* LaY3In4O12 (Pm): HSE06 conduction-band effective mass 0.39 m_e
* ordered Sn0.2Si0.8C (P3m1, No. 156): GGA-PBEsol conduction-band effective mass 0.36 m_e
* ScSeF (Cmcm, No. 63): optB86b-vdW conduction-band effective mass 2.85 m_e
* VTlF3 (Pm-3m, No. 221): PBEsol+U conduction-band effective mass 0.42 m_e
* Sr2HgO2Cl2 (C2/m, No. 12): TASK conduction-band effective mass 0.81 m_e
* ZnGa2STe3 (P1, No. 1): GGA-PBEsol conduction-band effective mass 0.19 m_e
* LiReO4 (I-4, No. 82): mBEEF (remark: doubtful) conduction-band effective mass 3.22 m_e
* ordered Sr0.75Ca0.25Cl2 (I4/mmm, No. 139): GGA-PBEsol (remark: doubtful) conduction-band effective mass 0.68 m_e
* B4As3P (P-43m, No. 215): MS1 conduction-band effective mass 0.31 m_e
* KLiSn2Br6 (R3, No. 146): mTASK conduction-band effective mass 0.96 m_e
* In2Ga2Al2Sb5As (P1, No. 1): r²SCAN conduction-band effective mass 0.05 m_e
* Cd4ZnSe5 (I-4m2): r²SCAN conduction-band effective mass 0.10 m_e
* Ir2Bi2SeS (P2_1, No. 4): vdW-DF3-opt1 conduction-band effective mass 0.33 m_e
* Rb2CaZnF6 (Fm-3m): r2SCAN+D3(BJ) conduction-band effective mass 0.50 m_e
* Ba3CaH4N4 (I4mm, No. 107): GGA-PBEsol conduction-band effective mass 0.32 m_e
* B2NP (Pmc2_1, No. 26): GFN1-xTB (tight binding) conduction-band effective mass 2.10 m_e
* Ca2V2O7 (C2/m, No. 12): GGA-PBEsol conduction-band effective mass 1.92 m_e
* Hg3Mg2Zn2Se7 (P1, No. 1): GGA-PBEsol conduction-band effective mass 0.06 m_e
* Rb2NaTiOF5 (I4mm, No. 107): WC (remark: doubtful) conduction-band effective mass 9.25 m_e
* Na2AlGaS4 (I-4): LDA conduction-band effective mass 0.28 m_e
* B5N3PAs (Imm2): r²SCAN conduction-band effective mass 0.34 m_e
* Ag3TaS2Te2 (C2, No. 5): mBEEF (remark: doubtful) conduction-band effective mass 0.41 m_e
* InAl4Sb4P (Cm, No. 8): r²SCAN conduction-band effective mass 0.29 m_e
* ordered In0.25Al0.75N (Pm, No. 6): GGA-PBEsol conduction-band effective mass 0.25 m_e
* InNbS4 (P2/c, No. 13): HLE17 (remark: doubtful) conduction-band effective mass 0.73 m_e
* Sr2Mg3AsP7 (Cm, No. 8): LDA conduction-band effective mass 0.41 m_e
* Li6H5F (C2/m, No. 12): LDA conduction-band effective mass 0.50 m_e
* CdBeSe2 (I-42d, No. 122): r²SCAN conduction-band effective mass 0.18 m_e
* Ba2YAsO6 (Fm-3m, No. 225): SOGGA conduction-band effective mass 0.52 m_e
* Ca2Si3O8 (C2/m): r²SCAN conduction-band effective mass 0.50 m_e
* LiCu2Rh3S6 (R-3): GGA-PBEsol (remark: doubtful: the gap is so narrow that the bands may be inverted) conduction-band effective mass 0.24 m_e
* Sr3LaY3O9 (R3, No. 146): MVS conduction-band effective mass 0.48 m_e